First-principles data

Formula	System	Method	Remark	Molecular ΔE_ads (negative for binding) [eV]
W (110), bare	tetrakis(ethylmethylamido)hafnium adsorbed on a full inhibitor layer of butylphosphonic acid (bound by BuPO3H2 → PC4H10O3* + ½ H2; 5.4 per nm²), 1.48 nm² supercell	r²SCAN+rVV10	not checked against measurements	-0.72
methylated a-SiO2 (SiOCH model) with 2.8 Si-CH3 and 1.4 OH per nm²	bis(ethylcyclopentadienyl)ruthenium adsorbed on a full inhibitor layer of tris(dimethylamino)(methyl)silane (bound by SiMe(NMe2)3 + H* → SiC5H15N2* + C2H7N; 0.7 per nm²), 1.45 nm² supercell	rev-vdW-DF2//r²SCAN+rVV10	not checked against measurements; one patch of a glass that a learned potential made; the slab may have a lower form	-0.64
OH-terminated amorphous Al2O3 (7.2 OH nm⁻²)	MoCl5 adsorbed on a full inhibitor layer of benzenethiol (bound by PhSH + OH* → C6H5S* + H2O; 2.7 per nm²), 1.11 nm² supercell	r²SCAN+rVV10	not checked against measurements; one patch of a glass that a learned potential made; the slab has a lower form	-1.68
OH-terminated amorphous HfO2 (6.7 OH nm⁻²)	(cyclopentadienyl)tris(dimethylamido)hafnium adsorbed on a full inhibitor layer of butyltrihydroxysilane (bound by Si(nBu)(OH)3 + OH* → SiC4H11O3* + H2O; 4.2 per nm²), less one molecule per cell,, 1.19 nm² supercell	optB88-vdW//r²SCAN+rVV10	not checked against measurements; includes a rearrangement of the surface; one patch of a glass that a learned potential made; the reference layer relaxed to a lower form	-1.14
clean TiN(100)	1,3-diisopropylimidazol-2-ylidene adsorbed, 1.16 nm² supercell	r²SCAN+rVV10	not checked against measurements; crowded by its periodic images	-1.78
β-Si3N4(0001) with mixed OH/NH termination (6.0 and 6.0 groups per nm², respectively)	bis(ethylcyclopentadienyl)ruthenium adsorbed on a full inhibitor layer of (dimethylamino)trimethylsilane (bound by SiMe3(NMe2) + H* → SiC3H9* + C2H7N; 2.0 per nm²), less one molecule per cell,, 1.50 nm² supercell	optB88-vdW//r²SCAN+rVV10	not checked against measurements; the slab has a lower form	-1.39
Ru (10-10), bare	aniline adsorbed, 0.92 nm² supercell	rev-vdW-DF2//r²SCAN+rVV10	this method missed its lab check on desorption; its electronic state is in doubt; r2SCAN+rVV10's magnetism here may be an artefact	-2.88
Mo (110), bare	TaCl5 adsorbed on a full inhibitor layer of aniline (bound by aniline → C6H6N* + ½ H2; 2.6 per nm²), 1.54 nm² supercell	rev-vdW-DF2//r²SCAN+rVV10	not checked against measurements	-0.87